NaO3 [Imm2], (100) surface, 9.3 Å film by r2SCAN (remark: doubtful: the cells may differ in a second way, such as a distortion that only some of them made, so their differences needn't come from the stated change) -> specific surface energy 0.3 J/m^2